Task: estimate the HSE06+D3(BJ) result for TiPt2S3Se3 (space group Cm, #8).
Answer: computed largest gap near EF 1.154 eV and computed ε(lowest unoccupied) − ε(highest occupied) 1.154 eV

Q: What does DFT-HSE06 give for V_C (q = 0) (next to 4 Hf and 2 Ti) in HfTi2C2N (space group I4mm, #107) (30 atoms per supercell)?
A: The electronic DOS in a window of about ±0.4 eV centered on the Fermi energy is 0.211 states/eV per atom.

Task: estimate the DFT (LDA) result for an atomically thin sheet of NbWSSe3 (space group Pmn2_1, #31) (4-layer-thick film).
Answer: computed energy band gap 0.00 eV

Task: estimate the DFT-PBEsol result for Vac_V (q = 0) (site 9 of 9) in V9S8 (space group P1, #1) (34 atoms per supercell) (remark: doubtful: the average over energy may be far from the value at the Fermi level itself, and can even change the other way).
Answer: electronic DOS in a window of about ±0.4 eV centered on the Fermi energy 0.651 states/eV per atom

Task: estimate the DFT-r2SCAN result for I_Te in Pd2BiTe3 (space group P-3m1, #164) (1 out of 18).
Answer: substitution energy 0.24 eV

Task: estimate the rev-vdW-DF2 result for CuAgCl8 (space group C2) (remark: doubtful: the cell and its end members may not have kept one structure).
Answer: mixing energy relative to AgCl4 and CuCl4 in the C2/m structure 6.789 meV atom⁻¹

Q: What does DFT-PBEsol give for Ga_Te in SrTeO3 (space group P2_1/c, #14) (1 out of 8)?
A: The substitution energy is 0.60 eV.

Q: What does v2-sregTM give for Bi substituting for Se in AgInSe2 (space group R-3m) (1 in 26)?
A: The electronic DOS in a window of about ±0.4 eV centered on the Fermi energy is 0.283 states/eV per atom.

Task: estimate the DFT-PBEsol result for Ge substituting for Bi in PbBiO2Cl (space group P21/m) (1 in 8) (remark: doubtful: it relaxed to a cell whose proportions differ from the given one's by over 8%).
Answer: substitution energy 0.77 eV

Q: What does r2SCAN+D3(BJ)-ATM give for the (100) surface of CaCuSn (space group P4/nmm) (6.7 Å film)?
A: The surface energy σ is 1.04 J/m2.

Q: What does HISS give for a (11-20)-oriented MgCd2HgTe4 surface (space group R3m, #160) (film thickness 4.6 Å)?
A: The computed direct gap Eg,dir is 2.938 eV.

Q: What does DFT-PBEsol give for Nb6Mo5Ti (space group Immm, #71)?
A: The ΔHf is -0.11 eV atom⁻¹.

Task: estimate the DFT (LDA) result for Sr_K in K2NaZnF6 (space group I4/m, #87) (1 out of 6).
Answer: electronic DOS in a window of about ±0.4 eV centered on the Fermi energy 0.611 states/eV per atom

Q: What does DFT (LDA) give for the (11-20) surface of IrB3 (space group P-6m2) (8.7 Å film)?
A: The E_vac − EF is 5.74 eV.

Task: estimate the DFT-PBEsol result for V_Te (q = 0) (next to 2 Mn and 4 Sn) in MnSn4Te5 (space group I4, #79) (30 atoms per supercell) (remark: not the ground state).
Answer: mean outward NN displacement Δr around the defect -0.095 angstrom and largest displacement of a host atom 0.633 angstrom

Q: What does r2SCAN+D3(BJ) give for Sb6Se4Te5 (space group C2/m, #12)?
A: The V/N is 30.6 A^3/atom.

Q: What does DFT (LDA) give for Bi_Te (next to 4 Ge and 2 Sn) in Sn3Ge3Se4Te2 (space group Cm, #8) (1 out of 6) (remark: doubtful)?
A: The substitution energy is 0.97 eV.

Task: estimate the DFT-PBEsol result for V_Ga (q = 0) in Ag4GaSn (space group C2/m, #12) (24 atoms per supercell).
Answer: electronic DOS in a window of about ±0.4 eV centered on the Fermi energy 0.302 states/eV per atom

Task: estimate the BLYP result for Mg substituting for Ru in RuB2 (space group Pmmn) (1 in 8).
Answer: electronic DOS in a window of about ±0.4 eV centered on the Fermi energy 0.265 states/eV per atom

Q: What does DFT (LDA) give for the (010) surface of ZrTi2WN2 (space group Amm2) (6.9 Å film)?
A: The electronic DOS in a window of about ±0.2 eV centered on the Fermi energy is 0.891 states/eV per atom.

Task: estimate the MS-B86bl result for a (100)-oriented IrRh3 surface (space group I4/mmm, #139) (film thickness 7.6 Å) (remark: doubtful: it includes the strain energy of another functional's geometry).
Answer: surface energy σ 2.89 J/m2

Q: What does DFT-PBEsol give for a (100)-oriented KMoPO5Cl surface (space group P4/nmm, #129) (film thickness 9.7 Å)?
A: The largest local magnetic moment (spin contribution) is 0.461 μ_B.

Q: What does DFT-PBEsol give for a (11-20)-oriented Co2PdNi surface (space group P-6m2, #187) (film thickness 5.1 Å)?
A: The average distance from each atom to its closest neighbor is 2.385 angstrom, the extent of the slab's atomic coordinates along the surface normal is 4.210 angstrom and the smallest interatomic separation is 2.323 angstrom.

Task: estimate the HISS result for Co2Au10In3Sn (space group Cm, #8).
Answer: electronic DOS in a window of about ±0.4 eV centered on the Fermi energy 0.243 states/eV per atom, spin polarization near the Fermi level -0.88 % and largest local magnetic moment (spin contribution) 1.980 μ_B

Task: estimate the DFT (LDA) result for P_N (next to 2 In, 2 Sc and 2 Y) in YSc4In3N8 (space group C2/m, #12) (1 out of 16) (remark: doubtful: it includes the strain energy of another functional's geometry).
Answer: substitution energy 3.34 eV

Task: estimate the DFT (LDA) result for a (010)-oriented CdZn2Se3 surface (space group Cc, #9) (film thickness 6.1 Å) (remark: doubtful: it includes the strain energy of another functional's geometry).
Answer: surface energy σ 0.50 J/m2

Task: estimate the r2SCAN+D3(BJ) result for ordered Nb2Se0.5S0.5 (space group Imma, #74).
Answer: electronic DOS in a window of about ±0.4 eV centered on the Fermi energy 0.562 states/eV per atom and mixing energy relative to Nb2Se and Nb2S in the P4/nmm structure 6.926 meV atom⁻¹

Q: What does BLYP give for Sn_As (site 2 of 2) in ordered InAs0.75Sb0.25 (space group P-4m2, #115) (1 out of 12) (remark: doubtful)?
A: The M_tot per cell is 0.479 μ_B and the largest local magnetic moment (spin contribution) is 0.124 μ_B.

Task: estimate the DFT-r2SCAN result for a (100)-oriented NaCd2InS4 surface (space group I-42m, #121) (film thickness 15.1 Å).
Answer: valence band maximum below the vacuum level 6.03 eV

Q: What does DFT-PBEsol give for the (110) surface of TaAuAg (space group P4/nmm) (4.0 Å film)?
A: The surface energy σ is 1.77 J/m2.

Q: What does DFT-r2SCAN give for a (001) film of ZrTiSn (about 8 Å thick (on the ordered crystal's own axes), with Ga for the outermost Sn)?
A: The electronic DOS in a window of about ±0.2 eV centered on the Fermi energy is 0.566 states/eV per atom, the spin polarization near the Fermi level is 22.31 % and the largest local magnetic moment (spin contribution) is 0.886 μ_B.

Task: estimate the DFT-r2SCAN result for Ni_Fe (next to 4 Al and 8 Fe) in ordered Fe3Ga0.5Al0.5 (space group P4/mmm, #123) (4.17% Ni-doped).
Answer: cell parameter a 3.601 angstrom, lattice parameter c 7.439 angstrom, ⟨dNN⟩ (dopant site, 12-fold coordination) 2.559 angstrom and relative change in mean atomic volume -0.188 %